Simulation summary

According to r²SCAN+rVV10, Hf(NEtMe)4 adsorbed on bare β-Mo2N(001) (molecular adsorption, coverage 0.69 nm⁻²) (remark: this method missed its lab check; the surface is metastable, as it has a lower form) has an adsorption energy (negative if bound) of -3.91 eV.
At the rev-vdW-DF2//r²SCAN+rVV10 level, pyridine adsorbed on hydroxylated monoclinic HfO2(-111), with 2.3 terminal OH, 2.3 bridging OH and 2.3 H2O per nm² (coverage 0.76 per nm², intact) (remark: not checked against measurements) shows an adsorption energy (negative if bound) of -1.08 eV.
According to r²SCAN+rVV10//rev-vdW-DF2, SiH2I2 adsorbed on Si-terminated Mo3Si(110) (remark: the same calculation in rev-vdW-DF2 missed its lab check; some starts fell apart, so it may be short-lived) has an adsorption energy E_ads (negative = bound) of -1.96 eV and a reaction energy to form it from the gases HI, SiH4 and H2 of -3.37 eV.
According to optB88-vdW//rev-vdW-DF2, Si2H6 adsorbed on the Si-terminated HfSi(210) surface (b < c < a) (remark: the same calculation in rev-vdW-DF2 missed its lab check) has an adsorption energy E_ads (negative = bound) of -1.61 eV and a reaction energy of formation from gaseous SiH4 and gaseous H2 of -1.48 eV.
At the r²SCAN+rVV10//rev-vdW-DF2 level, SiH4 adsorbed on the Mo-precovered (19.4 nm⁻²), Si-terminated (112) surface of tetragonal MoSi2 (1.24 nm² of surface per periodic cell) (remark: the same calculation in rev-vdW-DF2 missed its lab check on clean surfaces; the surface itself rearranges; it may split as it lands) shows an adsorption energy E_ads (negative = bound) of -2.80 eV.
At the RPBE//rev-vdW-DF2 level, CH4 adsorbed on the TiSi2 (131) facet terminated by silicon and titanium (C54 structure, a axis shortest, c axis longest) (remark: the same calculation in rev-vdW-DF2 missed its lab check) shows an adsorption energy E_ads (negative = bound) of -0.04 eV.
According to rev-vdW-DF2, atomic oxygen on the bare Ti(0001) surface (adsorbate loading of 0.84 per nm²) (remark: the same calculation in r2SCAN+rVV10 missed its lab check; the program warned about an electronic state) has an adsorption energy (negative if bound) of -9.14 eV and an adsorption energy using one-half the total energy of free O2 as the zero of -6.05 eV.
According to RPBE//rev-vdW-DF2, Ru(10-11) with adsorbed cyclo-CH2CH2CH2CH2CH2CH2 (remark: the same calculation in rev-vdW-DF2 missed its lab check) has an adsorption energy E_ads (negative = bound) of 0.28 eV and a reaction energy of formation from gaseous CH4 and gaseous H2 of 4.99 eV.
According to r²SCAN+rVV10, W(NtBu)2(NMe2)2 adsorbed on hydroxylated hexagonal La2O3(0001), with 10.0 OH per nm² (molecular adsorption, coverage 0.83 nm⁻²) (remark: not checked against measurements; one of several forms of this termination; the surface is metastable, as it has a lower form; a bond of the surface opens) has an adsorption energy (negative if bound) of -1.42 eV.
At the RPBE-D3//r²SCAN+rVV10 level, In(EtCp) adsorbed on hydroxylated α-Al2O3(0001), with 15.3 bridging OH per nm² (molecular adsorption, coverage 0.73 nm⁻²) (remark: not checked against measurements) shows an adsorption energy (negative if bound) of -0.73 eV.
According to r²SCAN+rVV10//rev-vdW-DF2, CH3C(CH2)NC(CH3)NC(CH3)CH3 on Ni-terminated δ-Ni2Si(100), indexed with b < a < c (remark: the same calculation in rev-vdW-DF2 missed its lab check) has an adsorption energy E_ads (negative = bound) of -3.35 eV and a reaction energy to form it from the gases CH4, NH3 and H2 of 7.01 eV.
At the RPBE//rev-vdW-DF2 level, O2 adsorbed on Si-terminated NbSi2(10-12) (remark: the same calculation in rev-vdW-DF2 missed its lab check; some starts fell apart, so it may be short-lived) shows an adsorption energy E_ads (negative = bound) of -1.97 eV and a reaction energy of formation from gaseous H2O and gaseous H2 of 2.75 eV.
At the RPBE//rev-vdW-DF2 level, HN(CH3)2 adsorbed on the Al/Ni termination of NiAl(110) (remark: the same calculation in rev-vdW-DF2 missed its lab check) shows an adsorption energy E_ads (negative = bound) of -0.39 eV and a reaction energy to form it from the gases CH4, NH3 and H2 of 1.80 eV.
At the ωB97M-V//r²SCAN+rVV10 level, SiMe3Cl adsorbed on a free monolayer of WSe2 (molecular adsorption, coverage 0.66 nm⁻²) (remark: not checked against measurements) shows an adsorption energy (negative if bound) of -0.46 eV.
According to vdW-DF2, HfCl4 adsorbate on a clean TiN(100) substrate (molecular adsorption, coverage 0.86 nm⁻²) (remark: the same calculation in r2SCAN+rVV10 missed its lab check) has an adsorption energy (negative if bound) of -2.63 eV.
At the RPBE-D3//r²SCAN+rVV10 level, TiI4 adsorbed on hydroxylated anatase TiO2(001), with 4.7 terminal OH per nm² (coverage 0.78 per nm², intact) (remark: not checked against measurements; the real surface's reconstruction is left out) shows an adsorption energy (negative if bound) of -0.30 eV.
According to HSE06-D3//r²SCAN+rVV10, EtOH adsorbed on hydroxylated wurtzite ZnO(0001), with 5.6 bridging OH per nm² (molecular adsorption, coverage 0.92 nm⁻²) (remark: not checked against measurements; the slab has an unscreened polarization field; at best metastable, as a reacted form is lower in r2SCAN+rVV10; a bond of the surface opens) has an adsorption energy (negative if bound) of -1.25 eV.
At the RPBE-D3//r²SCAN+rVV10 level, SiHCl3 adsorbed on Si(100)-(2×1), with one OH and one H on each dimer, and every OH on the same side of the row (coverage 0.85 per nm², intact) (remark: not checked against measurements; at best metastable, as a reacted form is lower in r2SCAN+rVV10) shows an adsorption energy (negative if bound) of -0.39 eV.
According to r²SCAN+rVV10, GaEt3 adsorbed on a free sheet of graphene (molecular adsorption, coverage 0.77 nm⁻²) (remark: not checked against measurements) has an adsorption energy (negative if bound) of -0.69 eV.
At the ωB97M-V//r²SCAN+rVV10 level, H2S adsorbate on a clean In0.5Ga0.5As(110) substrate (molecular adsorption, coverage 0.69 nm⁻²) (remark: the same calculation in r2SCAN+rVV10 missed its lab check; the alloy is an ordered stand-in) shows an adsorption energy (negative if bound) of -0.72 eV.
At the rev-vdW-DF2//r²SCAN+rVV10 level, SiPh(OMe)3 adsorbed on amorphous SiO2 with 2.1 OSiMe3 and 2.1 OH per nm² (molecular adsorption, coverage 0.69 nm⁻²) (remark: not checked against measurements; distant slab atoms move, so it may depend on the cell's size; one small patch, and a learned potential made the glass; the surface is metastable, as it has a lower form) shows an adsorption energy (negative if bound) of -0.78 eV.
At the RPA@PBEsol//r²SCAN+rVV10 level, AlCl3 adsorbate on a clean AlN(10-10) substrate (molecular adsorption, coverage 1.08 nm⁻²) (remark: not checked against measurements; counts from the monomer, though the vapour can be largely dimers; at best metastable, as a reacted form is lower in r2SCAN+rVV10) shows an adsorption energy (negative if bound) of -3.81 eV.
According to RPBE//rev-vdW-DF2, CH3Cl adsorbed on the Al/Ir termination of IrAl(110) (remark: the same calculation in rev-vdW-DF2 missed its lab check) has an adsorption energy E_ads (negative = bound) of 0.16 eV and a reaction energy to form it from the gases CH4, HCl and H2 of 1.10 eV.
According to HSE06-D3//r²SCAN+rVV10, SiMe4 adsorbed on bare monoclinic ZrO2(-111) (molecular adsorption, coverage 0.75 nm⁻²) (remark: not checked against measurements) has an adsorption energy (negative if bound) of -0.82 eV.
According to r²SCAN+rVV10, CoCp(CO)2 adsorbed on amorphous InGaZnO4 with 6.9 OH per nm² (molecular adsorption, coverage 0.86 nm⁻²) (remark: not checked against measurements; one small patch, and a learned potential made the glass; the surface is metastable, as it has a lower form) has an adsorption energy (negative if bound) of -0.92 eV.
According to HSE06-D3//r²SCAN+rVV10, HBr on Si0.5Ge0.5(100) with Si–OH and Ge–H on every dimer, arranged on alternate sides of the row (molecular adsorption, coverage 0.82 nm⁻²) (remark: not checked against measurements; one random arrangement of the alloy) has an adsorption energy (negative if bound) of -0.52 eV.
At the rev-vdW-DF2 level, H2S adsorbate on a clean TiC(100) substrate (molecular adsorption, coverage 0.82 nm⁻²) (remark: the same calculation in r2SCAN+rVV10 missed its lab check; at best metastable, as a reacted form is lower in r2SCAN+rVV10) shows an adsorption energy (negative if bound) of -0.52 eV.
At the optB88-vdW//rev-vdW-DF2 level, CH3Br/ε-TaN(10-11) (N-terminated surface) (remark: the same calculation in rev-vdW-DF2 missed its lab check) shows an adsorption energy E_ads (negative = bound) of -1.33 eV and a reaction energy to form it from the gases CH4, HBr and H2 of -0.59 eV.
At the r²SCAN+rVV10//rev-vdW-DF2 level, CH3NH2 adsorbed on Mo(110) (remark: the same calculation in rev-vdW-DF2 missed its lab check) shows an adsorption energy E_ads (negative = bound) of -1.39 eV and a reaction energy to form it from the gases CH4, NH3 and H2 of -0.24 eV.
According to r²SCAN+rVV10, Pt(MeCp)Me3 adsorbed on bare CoSi2(111), ending in a Si-Co-Si trilayer (molecular adsorption, coverage 0.91 nm⁻²) (remark: not checked against measurements) has an adsorption energy (negative if bound) of -0.87 eV.
According to HSE06-D3//r²SCAN+rVV10, benzotriazole adsorbed on bare Cu2O(111) (molecular adsorption, coverage 0.81 nm⁻²) has an adsorption energy (negative if bound) of -2.02 eV.
At the rev-vdW-DF2//r²SCAN+rVV10 level, atomic O adsorbed on amorphous Si3N4 with 4.3 F and 4.3 NH per nm² (adsorbate loading of 0.86 per nm²) (remark: not checked against measurements; one small patch, and a learned potential made the glass; the surface is metastable, as it has a lower form; a bond of the surface opens) shows an adsorption energy (negative if bound) of -5.69 eV and an adsorption energy using one-half the total energy of free O2 as the zero of -2.61 eV.